DFT results

At the LAK level, Ag2GaBiGeO6 (C2) (remark: doubtful: it includes the strain energy of another functional's geometry) shows a formation energy from the elements of -1.3 eV atom⁻¹.

According to SevenNet-0 (machine-learned potential), Co$_2$MoNbSi$_4$ (No. 115) has a formation energy from the elements of -0.4 eV atom⁻¹.